First-principles data

amorphous Al2O3 with 7.2 OH per nm², reaction [CH3S]* + Mo(CO)6 → [CH3S]Mo(CO)5* + CO at a full inhibitor layer of methanethiol (bound by MeSH + OH* → CH3S* + H2O; 4.5 per nm²), 1.11 nm² cell, gas at 10 Pa; transition-state theory on rev-vdW-DF2//r²SCAN+rVV10 (remark: not checked against measurements; one patch of a glass that a learned potential made; the slab has a lower form; with estimated vibrations); Arrhenius activation energy referenced to the adsorbed state at 250 °C: 1.28 eV; log10 of the surface reaction rate constant relative to the adsorbed state, k in s⁻¹, T = 250 °C: 0.6; log10(k_rev/s⁻¹) at 250 °C: 9.6; lg of the reactive collision probability at the surface at 250 °C: -11.7
OH-terminated amorphous SiO2 (4.1 OH nm⁻²), reaction O-H* + HfCpCl3 → O-Hf(C5H5)Cl2* + HCl (HfCpCl3 = trichloro(cyclopentadienyl)hafnium) at a full inhibitor layer of acetic acid (bound by AcOH + OH* → C2H3O2* + H2O; 3.4 per nm²), less one molecule per cell,, 1.45 nm² cell, gas at 10 Pa; transition-state theory on HSE06-D3(BJ)//r²SCAN+rVV10 (remark: not checked against measurements; one patch of a glass that a learned potential made; the slab has a lower form; with estimated vibrations); Arrhenius activation energy referenced to the adsorbed state at 250 °C: 0.72 eV; log10 of the surface reaction rate constant relative to the adsorbed state, k in s⁻¹, T = 250 °C: 6.2; log10(k_rev/s⁻¹) at 250 °C: 9.5; Arrhenius-form activation energy for release of the gaseous product from the surface at 250 °C: 0.30 eV; log10(k_des/s⁻¹) of the gaseous product at 250 °C: 11.6; lg of the reactive collision probability at the surface at 250 °C: -2.7
amorphous Si3N4 with 4.3 NH2 and 4.3 NH per 100 Å² of surface, reaction N-H* + MoO2Cl2 → N-MoO2Cl* + HCl at a full inhibitor layer of CF3C2H4SH (bound by CF3C2H4SH + NH2* → C3H4SF3* + NH3; 3.4 per nm²), less one molecule per cell,, 1.16 nm² cell, gas at 10 Pa; transition-state theory on optB88-vdW//r²SCAN+rVV10 (remark: not checked against measurements; a lower path may exist; its edge-sharing tetrahedra may be unusually reactive; one patch of a glass that a learned potential made; the reference layer relaxed to a lower form; the slab has a lower form; with estimated vibrations); Arrhenius activation energy referenced to the adsorbed state at 400 °C: 1.07 eV; log10 of the surface reaction rate constant relative to the adsorbed state, k in s⁻¹, T = 400 °C: 5.2; log10(k_rev/s⁻¹) at 400 °C: 11.2; lg of the reactive collision probability at the surface at 400 °C: -6.3
bare ruthenium(0001), reaction Ru(tmm)(CO)3 → Ru(tmm)(CO)2* + CO* (Ru(tmm)(CO)3 = tricarbonyl(trimethylenemethane)ruthenium) at a full inhibitor layer of aniline (bound by aniline → C6H6N* + ½ H2; 1.9 per nm²), 1.57 nm² cell, gas at 10 Pa; transition-state theory on r²SCAN+rVV10 (remark: not checked against measurements; with estimated vibrations); Arrhenius activation energy referenced to the adsorbed state at 250 °C: 0.15 eV; log10 of the attempt frequency for reaction from the adsorbed state in s⁻¹ at 250 °C: 13.1; log10 of the surface reaction rate constant relative to the adsorbed state, k in s⁻¹, T = 250 °C: 11.6; log10(k_rev/s⁻¹) at 250 °C: 9.5; log10(r_fwd / s⁻¹) per site at 250 °C, reverse reaction neglected: 4.2
bare Cu(111), reaction MoOCl4 → MoOCl3* + Cl*, 0.88 nm² cell, gas at 10 Pa; transition-state theory on optB88-vdW//r²SCAN+rVV10 (remark: r2SCAN+rVV10 missed its lab check on sticking probabilities); Arrhenius activation energy referenced to the adsorbed state at 250 °C: 0.35 eV; log10 of the surface reaction rate constant relative to the adsorbed state, k in s⁻¹, T = 250 °C: 9.5; log10(k_rev/s⁻¹) at 250 °C: 8.8; log10(r_fwd / s⁻¹) per site at 250 °C, reverse reaction neglected: 4.2
bare tungsten(110), reaction MoOF4 → MoOF3* + F* at a full inhibitor layer of acetic acid (bound by AcOH → C2H3O2* + ½ H2; 7.4 per nm²), 1.48 nm² cell, gas at 10 Pa; transition-state theory on rev-vdW-DF2//r²SCAN+rVV10 (remark: not checked against measurements; an unconfirmed saddle; each molecule is taken to wait as the bound ion; its electronic state is in doubt; the adsorbed precursor is ionized, so this holds only at about one per cell; the inhibitors move aside, over an unknown barrier; the top may be a constrained point on the way into the layer; with estimated vibrations); Arrhenius activation energy referenced to the adsorbed state at 400 °C: 2.38 eV; log10 of the surface reaction rate constant relative to the adsorbed state, k in s⁻¹, T = 400 °C: -7.1; log10(r_fwd / s⁻¹) per site at 400 °C, reverse reaction neglected: -10.9
hydroxylated monoclinic ZrO2(-111) with 4.5 bridging OH nm⁻², reaction O-H* + HfCl4 → O-HfCl3* + HCl, 1.33 nm² cell, gas at 10 Pa; transition-state theory on r²SCAN+rVV10 (remark: this method missed its lab check on sticking probabilities; a higher saddle may lie on the way; an unconfirmed saddle; includes a rearrangement of the surface; the saddle covers only part of the step; the saddle may be that of another motion; with estimated vibrations); Arrhenius activation energy referenced to the adsorbed state at 250 °C: 1.11 eV; log10 of the attempt frequency for reaction from the adsorbed state in s⁻¹ at 250 °C: 13.2; log10 of the surface reaction rate constant relative to the adsorbed state, k in s⁻¹, T = 250 °C: 2.5
bare molybdenum(110), reaction MoOCl4 → MoCl4* + O* at a full inhibitor layer of aniline (bound by aniline → C6H6N* + ½ H2; 2.6 per nm²), 1.54 nm² cell, gas at 10 Pa; transition-state theory on r²SCAN+rVV10 (remark: not checked against measurements; each molecule is taken to wait as the bound ion; from a constrained structure, not a true saddle; the adsorbed precursor is ionized, so this holds only at about one per cell; with estimated vibrations); Arrhenius activation energy referenced to the adsorbed state at 400 °C: 1.43 eV; log10 of the attempt frequency for reaction from the adsorbed state in s⁻¹ at 400 °C: 12.2; log10 of the surface reaction rate constant relative to the adsorbed state, k in s⁻¹, T = 400 °C: 1.5; log10(r_fwd / s⁻¹) per site at 400 °C, reverse reaction neglected: 1.5
TiN(111) capped with a complete F layer in place of the next N layer, reaction F* + HfCl4 → Cl* + HfFCl3, 0.93 nm² cell, gas at 10 Pa; transition-state theory on optB88-vdW//r²SCAN+rVV10 (remark: r2SCAN+rVV10 missed its lab check on sticking probabilities); Arrhenius activation energy referenced to the adsorbed state at 250 °C: 1.12 eV; log10 of the surface reaction rate constant relative to the adsorbed state, k in s⁻¹, T = 250 °C: 1.0; log10(k_rev/s⁻¹) at 250 °C: -0.7; lg of the reactive collision probability at the surface at 250 °C: -11.2
a-WO3 surface (4.1 OH nm⁻²) representing the native oxide of tungsten, reaction [C4H12NSi]H* + Hf(NMe2)4 → [C4H12NSi]Hf(NMe2)3* + HNMe2 (Hf(NMe2)4 = tetrakis(dimethylamido)hafnium) at a full inhibitor layer of bis(dimethylamino)dimethylsilane (bound by SiMe2(NMe2)2 + 2 H* → SiC4H13N* + C2H7N; 2.0 per nm²), 1.46 nm² cell, gas at 10 Pa; transition-state theory on ωB97M-V//r²SCAN+rVV10 (remark: not checked against measurements; a structure isn't fully relaxed; from a constrained structure, not a true saddle; one patch of a glass that a learned potential made; the reference layer relaxed to a lower form; with estimated vibrations); Arrhenius activation energy referenced to the adsorbed state at 250 °C: 1.52 eV; log10 of the surface reaction rate constant relative to the adsorbed state, k in s⁻¹, T = 250 °C: -5.1
AlN(0001) with 75% of the surface Al atoms bearing NH2 and 25% bearing NH3, reaction N-H* + HfCpCl3 → N-Hf(C5H5)Cl2* + HCl (HfCpCl3 = trichloro(cyclopentadienyl)hafnium), 1.00 nm² cell, gas at 10 Pa; transition-state theory on optB88-vdW//r²SCAN+rVV10 (remark: r2SCAN+rVV10 missed its lab check on sticking probabilities; the polar slab has an unscreened field); Arrhenius activation energy referenced to the adsorbed state at 250 °C: 1.10 eV; log10 of the surface reaction rate constant relative to the adsorbed state, k in s⁻¹, T = 250 °C: -0.1; lg of the reactive collision probability at the surface at 250 °C: -11.3
Si(100)-2×1:Cl, with a single Cl on every dimer atom, reaction Cl* + AsH3 → AsH2* + HCl, 1.18 nm² cell, gas at 10 Pa; transition-state theory on r²SCAN+rVV10 (remark: this method missed its lab check on sticking probabilities); Arrhenius activation energy referenced to the adsorbed state at 250 °C: 1.09 eV; log10 of the attempt frequency for reaction from the adsorbed state in s⁻¹ at 250 °C: 10.6; log10 of the surface reaction rate constant relative to the adsorbed state, k in s⁻¹, T = 250 °C: 0.2; log10(k_rev/s⁻¹) at 250 °C: 8.3; lg of the reactive collision probability at the surface at 250 °C: -13.2
OH-terminated amorphous TiO2 (4.1 OH nm⁻²), reaction O-[C3H9Si]* + MoO2Cl2 → O-MoOCl2(O[C3H9Si])* at a full inhibitor layer of (dimethylamino)trimethylsilane (bound by SiMe3(NMe2) + H* → SiC3H9* + C2H7N; 3.4 per nm²), 1.46 nm² cell, gas at 10 Pa; transition-state theory on HSE06-D3(BJ)//r²SCAN+rVV10 (remark: not checked against measurements; one patch of a glass that a learned potential made; with estimated vibrations); Arrhenius activation energy referenced to the adsorbed state at 400 °C: 1.32 eV; log10 of the surface reaction rate constant relative to the adsorbed state, k in s⁻¹, T = 400 °C: 1.8; log10(k_rev/s⁻¹) at 400 °C: 2.5; log10(r_fwd / s⁻¹) per site at 400 °C, reverse reaction neglected: -7.0
bare C54-TiSi2(001), reaction BuSH → SBu* + H* (by S-H scission; BuSH = butanethiol), 1.57 nm² cell, gas at 10 Pa; transition-state theory on optB88-vdW//r²SCAN+rVV10 (remark: r2SCAN+rVV10 missed its lab check on sticking probabilities; the slab has a lower form); Arrhenius activation energy referenced to the adsorbed state at 250 °C: 0.22 eV; log10 of the surface reaction rate constant relative to the adsorbed state, k in s⁻¹, T = 250 °C: 10.8; log10(k_rev/s⁻¹) at 250 °C: 4.3; lg of the reactive collision probability at the surface at 250 °C: 0.0
OH-terminated amorphous HfO2 (6.7 OH nm⁻²), reaction O-H* + HfCp(NMe2)3 → O-Hf(C5H5)(NMe2)2* + HNMe2 (HfCp(NMe2)3 = (cyclopentadienyl)tris(dimethylamido)hafnium) at a full inhibitor layer of acetylacetone (enol) (bound by Hacac + OH* → C5H7O2* + H2O; 3.3 per nm²), 1.19 nm² cell, gas at 10 Pa; transition-state theory on HSE06-D3(BJ)//r²SCAN+rVV10 (remark: not checked against measurements; a higher saddle may lie on the way; a surface atom is drawn up, over an unknown barrier; an unconfirmed saddle; one patch of a glass that a learned potential made; with estimated vibrations); Arrhenius activation energy referenced to the adsorbed state at 250 °C: 2.34 eV; log10 of the surface reaction rate constant relative to the adsorbed state, k in s⁻¹, T = 250 °C: -14.5; log10(k_rev/s⁻¹) at 250 °C: 5.9; lg of the reactive collision probability at the surface at 250 °C: -27.2
Cu2O(100) with 5.6 bridging OH per nm² (a model of copper's native oxide), reaction [C6H6N]* + HfCl4 → Cl* + [C6H6N]HfCl3 at a full inhibitor layer of aniline (bound by aniline + OH* → C6H6N* + H2O; 4.2 per nm²), 1.43 nm² cell, gas at 10 Pa; transition-state theory on rev-vdW-DF2//r²SCAN+rVV10 (remark: not checked against measurements; from a constrained structure, not a true saddle; with estimated vibrations); Arrhenius activation energy referenced to the adsorbed state at 250 °C: 1.62 eV; log10 of the surface reaction rate constant relative to the adsorbed state, k in s⁻¹, T = 250 °C: -3.0; lg of the reactive collision probability at the surface at 250 °C: -17.3